SevenNet-l3i5 (machine-learned potential) gives GaBP2 (space group P-4m2) a VRH shear modulus G of 55.72 GPa, a Hill-averaged Young's modulus of 146.0 GPa, a C11 of 217.7 GPa, a C12 of 78.85 GPa, a C13 of 89.71 GPa and a C33 of 199.2 GPa. GFN1-xTB (tight binding) gives In2Ga3AsN4 (space group P1, #1) (uniaxial strain ε = +1.6% along [001]) a strain-induced change in total energy of 1.294 meV/atom and a uniaxial stress (+ tensile, − compressive) of 1.648 GPa. SevenNet-l3i5 (machine-learned potential) predicts that ordered InP0.25Sb0.75 (space group P-4m2, #115) has a C44 of 18.62 GPa, a Hill-averaged Poisson ratio of 0.332, a Vickers hardness (empirical model) of 2.373 GPa, a polycrystalline longitudinal sound velocity of 3.454 km/s, a polycrystalline shear wave velocity of 1.734 km/s and a θ_D from the mean sound velocity of 178.8 K. PET-OMat-S (machine-learned potential) gives TaN (space group P-6m2, #187) a VRH shear modulus G of 217.6 GPa, a Hill-averaged Young's modulus of 538.2 GPa, an energy relative to the P-62m phase of -6.91 meV/atom, a Hill-averaged Poisson ratio of 0.237, a polycrystalline longitudinal sound velocity of 6.536 km/s and a polycrystalline shear wave velocity of 3.838 km/s. Experiment gives TaN (hcp) a Young's modulus of 575.6 GPa.